Simulation summary

1. BeZnSTe in Cm: PBEsol bulk modulus 68 GPa
2. PaSb<sub>2</sub>, (100) surface slab, about 9 Å thick: PBEsol electron affinity χ 4.26 eV
3. NaLaO<sub>2</sub> (110) in I4<sub>1</sub>/amd, 5.1 Å film: PBE surface energy σ 1.23 J m⁻²
4. YScAlN3 in P3m1, (11-20) surface, 4.8 Å film: PBE (remark: doubtful: it includes the strain energy of another functional's geometry) surface energy σ 2.45 J m⁻²
5. Pb<sub>4</sub>SnS<sub>3</sub>Te<sub>2</sub> in I4mm: PBE mean atomic volume 30.0 Å³ per atom
6. Sb<sub>2</sub>Te<sub>3</sub> in R-3m, ultrathin sheet, 1 layer: LDA energy of cleavage 0.33 J m⁻²
7. VMo<sub>4</sub> in Fmmm: vdW-DF-cx density of states N(E) averaged over approximately E<sub>F</sub> ± 0.2 eV 0.553 states/eV per atom
8. Ti<sub>2</sub>AlSi<sub>3</sub> (010) in Amm2, 7.2 Å film: PBEsol surface energy σ 2.29 J m⁻²
9. Ba2O6SSe in Pm: PBEsol formation energy -2.16 eV/atom
10. H<sub>2</sub>NiO<sub>2</sub> in P-3m1, ultrathin sheet, 2 layers: HSE06 valence band maximum below the vacuum level 4.20 eV
11. AgCrS<sub>2</sub> in R3m, neutral sulfur vacancy (6-fold site), under -2% of biaxial strain in the (0001) plane, 28-atom cell: PBE+U calculated largest energy gap near the Fermi level 0.464 eV, calculated HOMO-LUMO energy gap ΔE<sub>HL</sub> 0.464 eV
12. Pb<sub>2</sub>TeS in R-3m, selenium atom occupying a sulfur lattice site, under -1.5% of biaxial strain in the (0001) plane ({111} on the underlying cubic axes), 1 in 7: SCAN substitutional energy 0.04 eV
13. AgPt in P4/mmm: PBE mean atomic volume 16.6 Å³ per atom
14. PtCoNi2Si4 in Pm: GFN1-xTB (tight binding) (remark: doubtful: it relaxed to a cell whose proportions differ from the given one's by over 8%) mean atomic volume 14.0 Å³ per atom
15. Hf<sub>2</sub>TiCN<sub>2</sub> (10-10) in P-3m1, 11.0 Å film: MS2 (remark: doubtful: it includes the strain energy of another functional's geometry) surface energy σ 2.99 J m⁻²
16. LiMg<sub>2</sub>Ga in Fm-3m, silver atom occupying a lithium lattice site, 1 in 8: r2SCAN+rVV10 (remark: doubtful: the k-mesh, or the interpolation on it, may be too coarse) density of states N(E) averaged over approximately E<sub>F</sub> ± 0.4 eV 0.204 states/eV per atom
17. ZrO<sub>2</sub>, (100) surface slab, about 9 Å thick, with Hf for the outermost Zr: LAK electron affinity χ 1.93 eV
18. In3GaTe4 in I-42m, (100) surface, 4.1 Å film: r2SCAN calculated smallest direct gap 0.773 eV
19. InGaP2 in Pmn21, (110) surface, 10.7 Å film: PBEsol average nearest-neighbor distance ⟨d<sub>NN</sub>⟩ 2.407 Å, geometric slab thickness excluding atomic radii 9.850 Å, minimum distance between any two atoms 2.271 Å
20. Sc3InN4 in Pm-3m: MS2 calculated E<sub>gap</sub> 0.66 eV
21. Co3NiAl4 in Im-3m: LDA (remark: doubtful) ΔH<sub>mix</sub> relative to CoAl (Pm-3m) and NiAl (Pm-3m) 16.21 meV/atom
22. Cd<sub>3</sub>Zn<sub>3</sub>TeS<sub>2</sub>Se<sub>3</sub> in P31m, neutral tellurium-on-cadmium antisite defect, 36-atom cell: PBE0 (remark: doubtful) calculated largest energy gap near the Fermi level 1.716 eV
23. PtNiGeSi (100) in Pmn2<sub>1</sub>, 3.5 Å film: PBEsol vacuum work function 4.86 eV
24. BaSrPb<sub>2</sub>O<sub>6</sub> in Imm2: r2SCAN (remark: doubtful) hole conductivity effective mass (directional harmonic mean) 0.868 m₀
25. VTaC2 in R-3m: PBEsol (remark: doubtful: it includes the strain energy of another functional's geometry) formation energy -0.55 eV/atom
26. InGa3S4, sheet: r2SCAN (remark: doubtful) valence band maximum below the vacuum level 6.39 eV
27. HfZr2TiN2 in Amm2: PBE density of states N(E) averaged over approximately E<sub>F</sub> ± 0.4 eV 0.514 states/eV per atom
28. ZrTa<sub>2</sub>C<sub>3</sub> in P-3m1: PBE cell parameter a 3.212 Å, lattice constant c 7.882 Å
29. Fe<sub>2</sub>NiNO (110) in I4mm, 4.0 Å film: PBE vacuum work function 4.40 eV
30. Ni in Fm-3m, (001) surface, 8.7 Å film: PBEsol average nearest-neighbor distance ⟨d<sub>NN</sub>⟩ 2.414 Å, geometric slab thickness excluding atomic radii 6.827 Å, minimum distance between any two atoms 2.405 Å
31. Co<sub>3</sub>NiSi<sub>8</sub> in Cmmm, gold atom occupying a cobalt lattice site (site 2 of 2), 1 in 6: PET-OMat-S (machine-learned potential) substitutional energy 2.05 eV
32. SnGe<sub>3</sub>Si<sub>2</sub>N<sub>8</sub> in Pm, neutral nitrogen vacancy (site 2 of 8), 28-atom cell, from the pure elements: optB88-vdW (remark: doubtful: it includes the strain energy of another functional's geometry) formation enthalpy 1.77 eV